Simulation summary

Compound & Symmetry & Case & Method & Ionization potential [eV] & observed \\
\hline
SnSi$_2$ (100) surface & No. 12 & film thickness: 12.3 Å, termination: H & SCAN & 4.62 & - \\
Ga$_2$AlP$_2$Sb & - & slab model of the (11$\bar{2}$0) surface, thickness: approx. 8 Å, indexing: ordered cell, substitution: As for outermost Sb & TPSS & 5.17 & - \\
hexagonal La2O3 & P-3m1 & (0001) surface, 6.0 Å film & HSE06@PBE & 6.66 & - \\
GaAl$_2$As$_2$P (11$\bar{2}$0) surface & No. 156 & slab thickness = 7.9 Å & PBEsol+D3(BJ) & 5.37 & - \\
Sc$_3$In$_2$GaN$_6$ (010) surface & No. 12 & slab thickness = 14.4 Å & r2SCAN & 4.17 & - \\
SbAsI$_6$ & No. 146 & freestanding sheet, 2-layer slab & PBE+D3(BJ) & 5.95 & - \\
Bi$_4$S$_3$Te$_3$ & No. 12 & freestanding sheet, 2-layer slab & HSE06 & 5.33 & - \\
GaAlN$_2$ (100) surface & No. 31 & slab thickness = 7.9 Å & HSE06@PBE & 6.60 & - \\
metacinnabar (HgS) & - & (110) facet, slab thickness = 12.5 Å & PBE & 5.52 & HgS (phase not stated): ionisation energy 5.9 eV (photoelectric threshold) \\
WMoS$_2$Se$_2$ & No. 8 & freestanding sheet, 5-layer slab & PBE+D3(BJ) & 4.98 & - \\
InS & No. 194 & freestanding sheet, 2-layer slab & PBE+D3(BJ) & 6.13 & - \\
SrCaPBr & P4/mmm & (110) surface, 6.1 Å film & HSE06 & 3.93 & - \\